Simulation summary

| Compound | Space group | Case | Theory | Lattice parameter a [Å] | b-axis length [Å] | c [Å] | Average distance from the impurity site to the 4 nearest atoms [Å] | Change in average atomic volume [%] |
|---|---|---|---|---|---|---|---|---|
| GaIn$_2$AlP$_4$ | Pm, no. 6 | silicon incorporated on the phosphorus sublattice (site 2 of 4), dopant: Si, 6.25% | r²SCAN | 6.635 | 3.989 | 6.972 | 2.487 | 0.636 |